Computed values

Formula	Case	Method	Remark	Thermodynamic transition level ε(+2/0) relative to the valence band maximum of amorphous In₂O₃ [eV]
O vacancy with 2 neighboring O replaced by 2 N, near the a-HfO₂/a-In₂O₃ interface	distance from interface 1 into the amorphous In₂O₃: 2.4 Å	DFT-HSE06	one site in one model; the glass itself may hold the carrier; a nearby site is lower; a lower state of another sort isn't counted; includes a wider rearrangement of the stack; this method missed its lab check	1.63